tBuNH2 adsorbed on amorphous Al2O3 with 7.2 OH per nm², associative (non-dissociative) adsorption at 0.90 nm⁻²
functional: r2SCAN+rVV10
remark: one small patch, and a learned potential made the glass; the surface is metastable, as it has a lower form
shortest N-Al bond length between adsorbate and surface: 2.07 angstrom
largest change in C–N bond distance upon adsorption: 0.026 angstrom